DFT (PBEsol) gives a film, in (100) orientation, of WTi2B2 (about 9 Å thick (on the ordered crystal's own axes), with Sc for the outermost Ti) an E_vac − EF of 3.4 eV.